According to HSE06's gap, shifted by Allen-Heine-Cardona theory (r2SCAN) and a learned potential's expansion (of a structure that only it relaxed), Na2CuP (space group Cmcm) has a band gap at 300 K, with r2SCAN's phonons of 1.24 eV.